Calculated properties

PBEsol ΔSCF on r2SCAN+rVV10 geometries predicts that a C atom (in C8H13Pt; bonded to H and 2 C, and to Ir of the surface; one of 2 alike) of the adsorbed product of the step Pt(MeCp)Me3 → Pt(MeCp)Me2* + Me* on bare Ir(111) (coverage 0.98 per nm²) (remark: not checked against measurements; the product may have lower forms) has a core-level C 1s binding-energy shift (relative to C bonded to H, 2 C and Pt in gaseous Pt(MeCp)Me3, C-C 1.43 Å, C-Pt 2.33 Å, after adding the adsorbate-free surface's work function) of -0.66 eV.
ωB97X-D3(BJ) predicts that the insertion HfF$_{4}$(g) + SiF$_{2}$(g) → Hf(SiF$_{3}$)F$_{3}$(g) has an internuclear separation of the reacting Hf–F bond in the first reactant of 1.90 angstrom, a first-reactant Mayer bond order for the Hf–F bond that undergoes reaction of 0.98 and a net charge on the Hf atom in reactant 1 by Hirshfeld partitioning of 1.07 e.
r²SCAN predicts that Al diffusion along the Σ3 (112)[1-10] symmetric tilt grain boundary in bcc Mo (remark: this method missed its lab check) has a ΔE$_{seg}$ (reference: most stable solute site in bulk Mo, negative = segregation favored) of -0.03 eV.
HSE predicts that an aluminum dopant on a gallium site complexed with a calcium dopant on a gallium site in β-Ga$_{2}$O$_{3}$ (charge 0, spin 1/2, on the Ga site with 6 O at a mean 2.00 Å and the Ga site with 6 O at a mean 2.00 Å, about C1 symmetry, nucleus: Ga with 4 O at 1.81 to 1.92 Å, 1.92 Å from the atom with the most spin) has a C$_{Q}$(⁶⁹Ga) of 39.7 MHz, an EFG asymmetry parameter η of 0.26, a net spin within the atom's Voronoi cell of -0.005 electrons, a spin-up minus spin-down s occupation in the atom's PAW sphere of -0.004 electrons, a PAW-sphere p spin population of the atom of -0.009 electrons and a d-projected spin magnetization within the atom's PAW sphere of 0.005 electrons.
r2SCAN on r2SCAN+rVV10 geometries gives intact adsorbed MoO2Cl2 on amorphous Ta2O5 with 4.7 OH per nm² (coverage 0.79 per nm²) (remark: one small patch, and a learned potential made the glass; the surface is metastable, as it has a lower form) a change in the vacuum energy level from the adsorbate-free to the adsorbate-covered surface of 1.14 eV.
rev-vdW-DF2 gives EtOH adsorbed on bare Nb(110) (coverage 0.81 per nm², reacted: split into C2H5O (on Nb) and H (on Nb), 1 O-H bond opened) (remark: the same calculation in r2SCAN+rVV10 missed its lab check; other products may be lower) a reactive adsorption energy relative to the gas-phase molecule (negative = exothermic) of -3.23 eV.
LAK on r2SCAN geometries predicts that an In atom (neighbours O at 2.07, 2.09, 2.16, 2.20 and 2.38 Å; nearest metal Ga at 3.03 Å; 4.32 Å from the defect) at an O vacancy holding one H (charge 0; as H on metal; the missing O was bonded to 1 In and 2 Ga; nearest metals Ga at 1.7 Å, Ga at 2.1 Å, In at 3.0 Å, Ga at 3.2 Å and Ga at 3.3 Å) in amorphous In-Ga-Zn oxide (In:Ga:Zn = 1:4:1) (remark: a learned potential made the glass; it may ionize in a larger cell; this form is never the stable one in HSE06) has a s-like net spin within the atom's PAW radius of 0.003 electrons, an atomic p spin population (PAW sphere) of -0.002 electrons and a local d spin magnetization in the PAW sphere of 0.001 electrons.
ωB97M-V/C-PCM//B3LYP-D4 gives the aqueous cleavage of the Si-O bond of SiF-O at a corner of the cube Si8O12, whose other corners bear H (a cluster model of SiO2) by HF (3 added explicit waters, c(etchant) = 1 mol/L, along the associative path) (remark: this method missed its lab check) an activation free energy at 25 °C (largest rise from the reactants or any earlier minimum) of 77.7 kJ/mol and a log10 of the reaction rate per bond in 1/s from the Eyring equation at 25 °C with 1 M etchant of -0.8.
r²SCAN gives GaP (space group F-43m) doped with Ge to 1.5×10²¹ cm⁻³ (6.25% substitution of Ga) (without spin-orbit coupling, periodic arrangement of neutral dopant atoms, undoped bulk r2SCAN cell dimensions) (remark: not checked against measurements; the mass is rough, as the band is strongly mixed) a band velocity renormalization v/v$_{undoped}$ at the Fermi surface (corrected for Brillouin-zone folding) of 0.93.
HSE gives a mercury dopant on a silicon site in 4H-SiC (P6$_{3}$mc, no. 186) (4H polytype, charge 0, spin 1, on the hexagonal site of Si, about Cs symmetry, nucleus: Si with 4 C at 1.84 to 1.88 Å, 1.84 Å from the atom with the most spin) (remark: the isotropic part lacks core polarization) a ²⁹Si A-tensor principal component of least magnitude of 11.3 MHz, an intermediate-magnitude principal value of the ²⁹Si hyperfine tensor of 11.5 MHz and a largest-magnitude principal component of A(²⁹Si) of 11.9 MHz.
r2SCAN on HSE06 geometries gives a carbon dopant on a nitrogen site complexed with an interstitial hydrogen atom in h-BN (P6$_{3}$/mmc, no. 194) (at the measured lattice, charge -1, spin 1/2, about C3v symmetry, nucleus: B with 3 N at 1.45 Å, 3.32 Å from the atom with the most spin, mean of 3 alike) (remark: this charge is never the stable one; in a test radical the isotropic part was over 25% off the all-electron value) an isotropic hyperfine parameter a for ¹¹B of 3.41 MHz and a ¹¹B anisotropic hyperfine constant b (A∥ = a + 2b) of 1.50 MHz.
HSE gives N on O's site in HfSiO4 (I41/amd) (net spin 2 μB at charge +3 and 1 μB at charge +2, in a metastable form at charge +2) (remark: one charge is never the lowest (negative U); the same atoms are lower as another defect; the spin is unsure; such barriers missed their lab check, and real ones can be far lower) a non-radiative electron-capture barrier by Marcus theory, starting from charge state +3 of 2.03 eV, a classical barrier for hole capture at charge state +2 (configuration-coordinate diagram) of 0.00 eV and a hole capture barrier from Marcus theory (initial charge state +2) of 0.01 eV.
LAK with a full core hole on r2SCAN geometries predicts that an O atom (neighbours Ga at 1.87 Å (which has 4 O), Ga at 1.95 Å (6 O), In at 2.14 Å (5 O)) in amorphous indium gallium oxide with an atomic In:Ga ratio of 1:2 (pristine structure from quench run 7, 1 eV line broadening, absolute energy scale set by the measured peak of ZnO) (remark: such values missed their lab check; a learned potential made the glass) has an oxygen K-edge XAS onset (0.25 Mb cross-section threshold) of 532.04 eV, an E$_{centroid}$ (O K-edge XAS, 528–548 eV) of 538.68 eV, an energy of the 1st of 3 peaks in the oxygen K-edge X-ray absorption spectrum of 534.2 eV, an E$_{peak}$ (O K-edge XAS, 2nd of 3 peaks) of 537.9 eV and a position of the 3rd of 3 oxygen K-edge X-ray absorption peaks of 543.0 eV.
HSE06 ΔSCF on r2SCAN+rVV10 geometries gives a surface Zn atom (bonded to 4 O; 1.3 Å below the adsorbate-free surface's top heavy atom; Zn-O 1.95 to 2.11 Å; one of 2 alike) beside the adsorbed product of the step O-H* + O-GaMe2* → (O)2GaMe* + CH4 (earlier: GaMe3 binds at O-H and loses Me as CH4) on hydroxyl-terminated wurtzite ZnO(0001) with bridging OH at a surface density of 5.6 nm⁻² (surface coverage 0.92 nm⁻²) (remark: its lab check passed, but had no case like this; the slab has an unscreened polarization field; the slab's own field lowers the top's lines by roughly 0.2 eV against the substrate's; its calibration, in a metal, may not carry over; the product may have lower forms) a BE(Zn 2p3/2) relative to E$_{vac}$ of the surface prior to adsorption (single-line experimental calibration) of 1024.73 eV.
r2SCAN on HSE06 geometries predicts that a tantalum dopant on a hafnium site complexed with an interstitial hydrogen atom in ordered Hf$_{0.5}$Zr$_{0.5}$O$_{2}$ (Pc, no. 7) (polar orthorhombic phase, Hf and Zr in alternate (001) planes, charge +1, spin 1/2, about C1 symmetry, nucleus: O with 1 Hf at 2.12 Å, 2 Zr at 2.15 to 2.23 Å and 1 Ta at 2.22 Å, 2.22 Å from the atom with the most spin) (remark: this charge is never the stable one; in a test radical the isotropic part was over 25% off the all-electron value) has an isotropic hyperfine parameter a for ¹⁷O of -3.33 MHz and a uniaxial hyperfine constant b of the oxygen-17 nucleus (A∥ = a + 2b) of -3.54 MHz.
RPBE at r2SCAN's lattice gives a nitrogen dopant on an oxygen site complexed with a strontium dopant on a hafnium site in polar orthorhombic HfO$_{2}$ (Pca2$_{1}$, no. 29) (defect charge +2, O site with CN = 3, C1 point symmetry) a ⟨d(N–O)⟩ over 2 O neighbors of the defect N of 1.368 angstrom.
r2SCAN ΔSCF on r2SCAN+rVV10 geometries predicts that a surface Ga atom (bonded to 3 As, and to C of the adsorbate; 0.2 Å below the adsorbate-free surface's top heavy atom) beside intact adsorbed AlEt3 on clean GaAs(110) slab (surface coverage 0.74 nm⁻²) (remark: its lab check passed, but had no case like this; partly dissociated, with a bond stretched by over 18%) has a Ga 2p3/2 CLS relative to the substrate component of -0.42 eV, a Ga 2p3/2 core-level shift excluding final-state screening, relative to the same line of the substrate of -0.64 eV and a core-hole screening contribution to the Ga 2p3/2 BE shift relative to the substrate signal of 0.22 eV.
r²SCAN predicts that a calcium dopant on an aluminum site complexed with a fluorine dopant on an oxygen site in sapphire (Al$_{2}$O$_{3}$) (in the q = -2 charge state) has a Q_Al (Bader, single atom at r = 2.8 Å from the defect centre) of 2.52 e, an O Bader charge averaged over 2 atoms of the type with the lower signed value among 2 types 3.1 Å from the defect center of -1.69 e, a Bader charge of one O atom 3.1 Å from the defect center (higher value of the 2 types at that distance) of -1.63 e, a Q_O (Bader, single atom at r = 3.4 Å from the defect centre) of -1.64 e and a Q_O (Bader, single atom at r = 3.6 Å from the defect centre) of -1.67 e.
TASK on r2SCAN geometries gives Zn$_{2}$SnO$_{4}$ (P$_{4122}$) with a 6.25% Ti fraction on the Sn sublattice (7.7×10²⁰ cm⁻³) (without spin-orbit coupling, periodic arrangement of neutral dopant atoms, undoped bulk r2SCAN cell dimensions) (remark: not checked against measurements) a relative conduction band velocity at E$_{F}$ assuming one electron per dopant (doped over undoped, with the dopant-array band-folding correction) of 0.84, a spectral weight retained by the unfolded CB at the energy that one electron per dopant would fill it to of 66 %, a Ti contribution to the conduction band at the energy reached by filling it with one electron per dopant of 25 % and a percentage contribution of the replaced atom to the undoped conduction band, at the level it would fill to if each dopant gave one electron of 1.5 %.
ωB97X-D3(BJ) predicts that the Al(CH$_{3}$)$_{2}$Cl···GeH$_{2}$ reactant complex on the gas-phase insertion pathway to Al(GeH$_{2}$Cl)(CH$_{3}$)$_{2}$ (in the singlet electronic state) has a scissile Al–Cl bond distance of 2.11 angstrom, a MBO of the Al–Cl bond that breaks in the reaction of 1.16, an Al–Ge distance (bond formed in the reaction) of 2.61 angstrom, a Mayer bond order (MBO) of the Al–Ge bond created during the reaction of 0.41, a Ge–Cl distance (bond formed in the reaction) of 4.00 angstrom and a Mayer bond order (MBO) of the Ge–Cl bond created during the reaction of 0.00.
RPBE on rescaled rev-vdW-DF2 geometries gives inward hopping of N at the Al termination of RuAl(100) (5.6 nitrogen adatoms per square nanometer (4 per cell), all left on the surface but the most weakly bound, which moves from its best surface site to its best buried site no deeper than 2.15 Å) (remark: not checked against measurements; the saddle leads to a state with another adatom moved) an energy barrier for the entire pathway, neglecting zero-point vibrational energy of 1.63 eV.
r²SCAN predicts that an O atom (bonded to 4 In; 3.82 Å from the defect) at interstitial H (charge -1; as a hydroxyl; nearest metals In at 2.6 Å, In at 2.7 Å, In at 2.7 Å, In at 2.9 Å and In at 3.5 Å) in amorphous form of In$_{2}$O$_{3}$ (remark: such values missed their lab check; a learned potential made the glass; it may ionize in a larger cell; metals trap two of the electrons, and in HSE06 such forms are almost never as stable as charge +1; includes a lasting rearrangement of the glass) has a C_Q(¹⁷O) of 2.42 MHz and an EFG asymmetry parameter η of 0.56.
optB88-vdW//rev-vdW-DF2 predicts that the reaction SiH3N(C(CH3)(NCH(CH3)2))(CH(CH3)2)* → SiH2N(C(CH3)(NCH(CH3)2))(CH(CH3)2)* + H* on Co(0001) (remark: the same calculation in rev-vdW-DF2 missed its lab check; a lower, chelated state may have been missed; the path may rise further; it probably has a faster way to split; only an estimate, as no saddle converged; further bonds break past the saddle) has a barrier height from the adsorbed reactant to the transition state of 0.14 eV.
HSE06 ΔSCF on r2SCAN+rVV10 geometries gives a surface O atom (bonded to H and Si, and to Zr of the adsorbate; donating an H bond to O; level with the adsorbate-free surface's top heavy atom) beside intact adsorbed ZrCl4 on α-quartz SiO$_{2}$(10$\bar{1}$0) with 7.6 vicinal silanols per nm² (surface coverage 0.76 nm⁻²) (remark: its lab check passed, but had no case like this) a BE(O 1s) relative to E$_{vac}$ of the surface prior to adsorption (single-line experimental calibration) of 538.74 eV and an O 1s CLS relative to the substrate component of 0.65 eV.